r²SCAN predicts that Sn3Pb3Se2Te4 (C2/m, no. 12) has a mean atomic volume of 31.9 Å3/atom.
GGA-PBEsol gives ZrSi4C5 (I-4) a bulk modulus B_0 of 200 GPa.
GGA-PBEsol gives GaZr2Sb3 (P-4m2, no. 115) ([100], [001] shear strain component = +3.6%) a softest optical mode frequency at q = 0 (negative if unstable) of 85.20 cm-1.
mBEEF predicts that Mo4Al (I4/m, no. 87) has a mean atomic volume of 15.2 Å3/atom.
HSE predicts that PdLaGe2Si (I4mm, no. 107) has a bulk modulus B_0 of 104 GPa.
B3LYP+SOC gives Na8SF6 (R-3, no. 148) a theoretical band-gap energy of 4.31 eV.
LDA gives Rb2SICl3Br2 (Fmm2, no. 42) a mean atomic volume of 28.2 Å3/atom.
HSE gives Cd8S2Te5Se (P1, no. 1) an average bond length from Te to its 4 closest atoms of 2.835 Å.